Simulation summary

With r2SCAN on r2SCAN+rVV10 geometries, we obtain for a surface Ru atom (bonded to 9 Ru, and to Mo of the adsorbate; 0.1 Å above the adsorbate-free surface's top heavy atom) beside the adsorbed product of the step MoF6 → MoF5* + F* on bare Ru(0001) (coverage 0.99 per nm²) (remark: the product may have lower forms) a Bader charge of Ru (ground state) of -0.13 e and a Bader charge of Ru (with the core hole, counting its charge) of -0.43 e.